Simulation summary

Cu<sub>2</sub>CdSnS<sub>3</sub>Se in P1, #1 was studied in GGA-PBEsol, where its energy relative to the Cm order with 67% unlike pairs equals 2.870 meV/atom.
NbSeS in P-3m1, #164 (P-3m1 ordering, 38% unlike pairs) was studied in r²SCAN+D3(BJ), where its density of states within about 0.4 eV of the Fermi level equals 0.532 states/eV per atom and its energy relative to the P-3m1 order with 25% unlike pairs equals -1.278 meV/atom.
Within optPBE-vdW, YFe<sub>2</sub>C<sub>2</sub> in I4/mmm, #139 (at the lattice parameters of LaFe<sub>2</sub>C<sub>2</sub>) is found to have a density of states within about 0.2 eV of the Fermi level of 0.718 states/eV per atom.
HfTiFe<sub>3</sub>P<sub>2</sub> in R3m, #160 was studied in GGA-PBEsol, where its lowest optical phonon at the zone centre (negative if imaginary) equals 142.2 cm⁻¹, its onset of strong absorption (10 per μm) equals 1.104 eV, its reflectance at 589 nm equals 54.94 %, its refractive index at 589 nm equals 4.718, its extinction coefficient at 589 nm equals 3.030 and its refractive index at 193 nm equals 1.875.
Na2AuGaF6 in C2/m was studied in HSE, where its shortest distance from Na to its first shell of neighbours equals 2.267 Å and its longest distance from Na to its first shell of neighbours equals 2.451 Å.
C8H12N4 in P-1 (at 1 GPa) was studied in r²SCAN+D3(BJ), where its longest distance from C to its first shell of neighbours equals 1.529 Å and its change in volume equals -7.793 %.
WAu<sub>7</sub> in I4/mmm, #139 was studied in EAM (force field) (remark: doubtful: it relaxed to a cell whose proportions differ from the given one's by over 8%), where its bulk modulus equals 164 GPa.
Nb<sub>2</sub>Co<sub>2</sub>GaSb in I-42d, #122 was studied in TM, where its computed smallest direct gap equals 0.870 eV.